First-principles data

Within r²SCAN+rVV10, the band of the symmetric N-C stretch of CH3 bonded to N (mixed with the rock of CH3 bonded to N; Si-N stretch of N bonded to two C and Si; the higher in wavenumber of 2 such; one mode per cell) at the reacting site after the step O-H* + SiMe2(NMe2)2 → O-SiMe(NMe2)2* + CH4 on α-cristobalite SiO2(101) surface with 4.9 single silanol groups per nm² (1.6 nm² supercell) (remark: the product may have lower forms) is found to have a mean internuclear distance r of the bonds taking part in the stretch of 1.450 Å, a Cartesian spring constant between the bonded atoms along the internuclear axis of 21.3 eV/Å² and a share of the assigned vibration in the band of 41 %.

Within r²SCAN+rVV10, the band of the C-H stretch of CH bonded to two C and two Mo (the lower in wavenumber of 2 such; one mode per cell) at the reacting site after the step C5H5* → C5H4* + H* (earlier: Cp is adsorbed alone) on pristine Mo(110) (1.1 nm² supercell) (remark: the product may have lower forms) is found to have a mean internuclear distance r of the bonds taking part in the stretch of 1.115 Å and a Cartesian spring constant between the bonded atoms along the internuclear axis of 25.3 eV/Å².

The band of the Mo-O stretch of OH bonded to Mo (one mode per cell) at the reacting site after the step O-MoO2Cl* + H2O → O-MoO2(OH)* + HCl (earlier: MoO2Cl2 binds at O-H and loses Cl as HCl) on hydroxylated monoclinic HfO2(-111) slab carrying 2.3 bridging and 2.3 terminal OH groups per square nanometer (1.3 nm² supercell) was studied in r²SCAN+rVV10 (remark: the product may have lower forms), where its mean internuclear distance r of the bonds taking part in the stretch equals 1.873 Å and its Cartesian spring constant between the bonded atoms along the internuclear axis equals 23.2 eV/Å².

Within rev-vdW-DF2, the band of the Si-Si stretch of SiH bonded to two Cl and Si (mixed with the motion of the slab's own bonds; symmetric Si-Cl stretch of Cl bonded to Si; one mode per cell) at the reacting site after the step SiHCl3(g) → SiHCl2* + Cl* (at two neighbouring top atoms (bare Si and bare Si)) on otherwise H-passivated (111) surface of Si (1.2 nm² supercell) (remark: the product may have lower forms) is found to have a mean internuclear distance r of the bonds taking part in the stretch of 2.359 Å.